First-principles data

formula  symmetry  case  method  remark  result  experiment
Ga5Al3Se8  P3m1  -2% biaxial strain in the (0001) plane  PBEsol+D3(BJ)  -  harmonic mean of the directional hole effective masses 0.383 m_e  -
titanium dioxide-B  -  +2.4% strain applied along the [001] axis  AM05  -  harmonic mean of the directional hole effective masses 3.193 m_e; E(ε) − E(0) 4.043 meV per atom; uniaxial stress (tension positive) 4.431 GPa  unstrained TiO2 (anatase, I41/amd): hole mass 0.8 m_e
YScAlN3  P3m1  +1.6% uniaxial strain along [1-100]  DFT (PBE)  -  harmonic mean of the directional hole effective masses 0.431 m_e; E(ε) − E(0) 2.081 meV per atom; uniaxial stress (tension positive) 3.665 GPa  -
Ge4Se3S  Pc  -  rev-vdW-DF2  -  harmonic mean of the directional hole effective masses 0.448 m_e; energy difference ΔE with respect to the Pm ordered configuration -0.316 meV per atom  -
Na2 O4 Sn1 Zn1  P1̄  -  mBJ  doubtful  harmonic mean of the directional hole effective masses 4.913 m_e  -
S1 Sb1 Se1  C2/m  -  optB88-vdW  -  harmonic mean of the directional hole effective masses 0.369 m_e  -
BST50 (BaSrTi₂O₆)  P4/mmm  +2.4% [100] uniaxial strain, lateral dimensions fixed  r2SCAN meta-GGA  doubtful  harmonic mean of the directional hole effective masses 1.209 m_e  -
K1 La1 O6 Sn2  P4/mmm  -  DFT-LDA  doubtful  harmonic mean of the directional hole effective masses 1.824 m_e  -
SiGe2N4  P21/m  +1% biaxial strain in the (010) plane  DFT (PBEsol)  doubtful  harmonic mean of the directional hole effective masses 9.335 m_e  -
HfZrO4  Pc  -  DFT (PBE)  doubtful  harmonic mean of the directional hole effective masses 2.463 m_e  -
Cl6 Fe1 Sc1  -  two-dimensional (2D) nanosheet, both in-plane lattice constants changed by +1%  DFT (PBE)  doubtful  harmonic mean of the directional hole effective masses 4.853 m_e  -
Ca3Zn2O5  R-3m  -  DFT (PBE)  -  harmonic mean of the directional hole effective masses 0.918 m_e  -